Simulation summary

Q: What does GGA-PBEsol give for a bromine-for-iodine substitution (site 1 of 2) in a sheet of zirconium(II) iodide (1 in every 24 substituted)?
A: The VBM depth below vacuum is 4.10 eV.

Task: estimate the GGA-PBEsol result for perovskite neodymium scandium oxide(100) surface (5.7 Å thin film) (remark: doubtful: the run may have ended in a false, metastable or unconverged electronic or spin state).
Answer: VBM depth below vacuum 3.77 eV

Q: What does mBEEF give for a neutral selenium vacancy defect (next to 1 In and 2 Sb) in a sheet of InSbSe3 (20-site supercell)?
A: The VBM depth below vacuum is 5.15 eV.

Q: What does r²SCAN+D3(BJ)-ATM give for BaSrCdAs2(100) surface (Cmc21, orthorhombic) (9.0 Å thin film)?
A: The VBM depth below vacuum is 3.71 eV.

Q: What does HSE06+D3 give for an isolated sheet of ZrSe2Br2 (P-1, triclinic) (2L)?
A: The VBM depth below vacuum is 6.38 eV.

Task: estimate the BEEF-vdW result for hafnium monosulfide(100) surface (I41md, tetragonal) (11.8 Å thin film).
Answer: VBM depth below vacuum 4.41 eV

Q: What does MS0 give for the (010) surface of Ag2CdSiS3Se (Cm) (11.7 Å film)?
A: The VBM depth below vacuum is 6.03 eV.

Q: What does HISS give for ordered Mg0.75Zn0.25O(100) surface (Imm2, orthorhombic) (3.5 Å thin film)?
A: The VBM depth below vacuum is 6.64 eV.